Relaxed structures from a DFT study of these cases:
- a layer of atomic F on the Mo/Si-terminated tetragonal MoSi2(110) surface; 5.6 F atoms/nm²
- subsurface interstitial F under the Mo/Si-terminated tetragonal MoSi2(110) surface
- inward diffusion of F at the Mo/Si-terminated tetragonal MoSi2(110) surface
- outward diffusion of F at the Mo/Si-terminated tetragonal MoSi2(110) surface
- the transition state for diffusion of F into the Mo/Si-terminated tetragonal MoSi2(110) surface

They can include metastable forms, forms that only their symmetry keeps from distorting, and reference structures, such as a clean host or a free molecule. Many lattices were held, and may come from another functional. Learned potentials proposed many of the starting structures, and made any amorphous part.

A slab (3 F, 18 Mo and 36 Si atoms), relaxed in rev-vdW-DF2 with the first 18 atoms held:
57
Lattice="7.8727 0 0 -3.9298 6.8142 0 0 0 24.9" pbc="T T F"
Si -0.647 1.121 5.5
Mo 1.969 1.136 5.5
Si 4.585 1.15 5.5
Mo -1.965 3.407 5.5
Si 0.651 3.421 5.5
Si 3.292 3.393 5.5
Si -3.283 5.693 5.5
Si -0.642 5.664 5.5
Mo 1.974 5.678 5.5
Mo 0 0 7.773
Si 2.616 0.014 7.773
Si -1.318 2.286 7.773
Si 1.322 2.257 7.773
Mo 3.938 2.271 7.773
Si -2.612 4.529 7.773
Mo 0.004 4.543 7.773
Si 2.62 4.557 7.773
Si 1.327 6.8 7.773
Mo 1.968 1.139 10.03
Si 4.585 1.146 10.049
Mo 5.901 3.407 10.02
Mo 1.977 5.684 10.017
Si -0.65 1.132 10.06
Si 0.657 3.411 10.054
Si 3.284 3.402 10.06
Si -3.28 5.691 10.05
Si -0.645 5.668 10.072
Mo 3.946 2.279 12.285
Si 5.256 4.536 12.309
Mo 0.002 4.556 12.252
Si 1.325 6.806 12.306
Mo 3.932 6.806 12.277
Si 2.623 0.002 12.35
Si -1.283 2.3 12.352
Si 1.303 2.289 12.382
Si 2.589 4.542 12.357
Mo 1.995 1.079 14.527
Si 4.605 1.12 14.555
Si -0.586 1.155 14.579
Si 3.217 3.384 14.558
Mo 5.843 3.396 14.556
Si -0.573 5.517 14.604
Si -3.271 5.691 14.594
Mo 2.018 5.746 14.575
Si 2.713 0.043 16.628
Mo 3.858 2.236 16.725
Si -1.274 2.271 16.73
Si 5.061 4.401 16.753
Si 2.506 4.529 16.762
Si 5.32 0.042 16.853
Mo -3.828 6.808 16.888
Mo -0.173 4.646 17.036
Si 1.552 1.872 18.06
Si -2.002 5.631 18.525
F 0.69 3.255 18.683
F 2.234 1.529 19.533
F -2.21 5.468 20.123

A slab (3 F, 18 Mo and 36 Si atoms), relaxed in rev-vdW-DF2 with the first 18 atoms held:
57
Lattice="7.8727 0 0 -3.9298 6.8142 0 0 0 24.9" pbc="T T F"
Si -0.647 1.121 5.5
Mo 1.969 1.136 5.5
Si 4.585 1.15 5.5
Mo -1.965 3.407 5.5
Si 0.651 3.421 5.5
Si 3.292 3.393 5.5
Si -3.283 5.693 5.5
Si -0.642 5.664 5.5
Mo 1.974 5.678 5.5
Mo 0 0 7.773
Si 2.616 0.014 7.773
Si -1.318 2.286 7.773
Si 1.322 2.257 7.773
Mo 3.938 2.271 7.773
Si -2.612 4.529 7.773
Mo 0.004 4.543 7.773
Si 2.62 4.557 7.773
Si 1.327 6.8 7.773
Mo 1.969 1.127 10.034
Mo -1.962 3.415 10.047
Si 0.653 3.421 10.046
Si 3.292 3.39 10.043
Si -0.649 5.677 10.037
Mo 1.967 5.685 10.032
Si 4.593 5.684 10.039
Si 7.216 1.125 10.057
Si 4.586 1.151 10.06
Si 1.325 2.2 12.26
Mo 3.924 2.282 12.319
Mo -0.01 4.529 12.285
Si 2.677 4.571 12.272
Si 1.307 6.804 12.322
Mo 3.919 6.796 12.303
Si -1.315 2.299 12.372
Si 5.258 4.527 12.362
Si -1.309 6.802 12.351
F 0.923 3.821 14.103
Si 7.125 1.056 14.506
Mo 1.945 1.048 14.559
Mo 5.862 3.386 14.625
Mo 1.915 5.651 14.612
Si 4.53 1.128 14.667
Si 3.357 3.366 14.699
Si -0.749 5.67 14.742
Si 4.546 5.667 14.663
Si 0.425 2.716 15.668
Mo 7.769 0.096 16.754
Mo 3.815 2.251 16.84
Si 2.472 0.013 16.894
Si 5.208 0.029 16.926
Si 2.51 4.588 16.907
Mo -0.108 4.664 16.946
Si 6.295 2.372 17.133
Si 5.089 4.624 17.347
Si 1.442 1.976 17.836
F 4.962 4.703 19.008
F 1.048 2.514 19.336

A slab (3 F, 18 Mo and 36 Si atoms), relaxed in rev-vdW-DF2 with the first 18 atoms held:
57
Lattice="7.8727 0 0 -3.9298 6.8142 0 0 0 24.9" pbc="T T F"
Si -0.647 1.121 5.5
Mo 1.969 1.136 5.5
Si 4.585 1.15 5.5
Mo -1.965 3.407 5.5
Si 0.651 3.421 5.5
Si 3.292 3.393 5.5
Si -3.283 5.693 5.5
Si -0.642 5.664 5.5
Mo 1.974 5.678 5.5
Mo 0 0 7.773
Si 2.616 0.014 7.773
Si -1.318 2.286 7.773
Si 1.322 2.257 7.773
Mo 3.938 2.271 7.773
Si -2.612 4.529 7.773
Mo 0.004 4.543 7.773
Si 2.62 4.557 7.773
Si 1.327 6.8 7.773
Mo 1.965 1.142 10.027
Si 0.654 3.415 10.025
Mo 5.894 3.405 10.026
Mo 1.982 5.688 10.025
Si 7.218 1.132 10.066
Si 4.586 1.152 10.057
Si 3.287 3.404 10.063
Si -0.646 5.67 10.063
Si 4.588 5.691 10.056
Mo -0.005 4.559 12.211
Mo -0.004 0.006 12.307
Si 2.615 0.013 12.346
Si 1.316 2.27 12.29
Mo 3.937 2.278 12.307
Si 5.256 4.531 12.32
Si 1.327 6.806 12.312
Si -1.274 2.307 12.393
Si 2.583 4.516 12.378
Si -0.603 5.588 14.441
Mo 2.008 1.055 14.582
Si 4.585 1.096 14.6
Si 7.202 1.079 14.631
Mo 5.85 3.386 14.594
Si -3.254 5.667 14.609
Mo 2.029 5.706 14.556
Si 3.347 3.395 14.654
F 0.908 2.961 15.044
Mo 0.1 4.391 16.519
Si -1.286 6.581 16.688
Mo 0.052 0.057 16.831
Mo 3.838 2.146 16.823
Si 6.397 2.168 16.771
Si 2.657 4.544 16.844
Si 1.328 6.67 16.848
Si 5.226 4.487 17.094
Si 0.44 2.585 18.146
Si 2.158 1.147 18.533
F 5.259 4.385 18.759
F 2.34 0.481 20.005
